Computed values

## Ta5W4Mo (P4/mmm)
PET-MAD-S 1.6 (machine-learned potential) results
volume: 16.8 Å³/atom

## ordered Cd0.5Mg0.5Se (P3m1)
LDA results
volume: 26.4 Å³/atom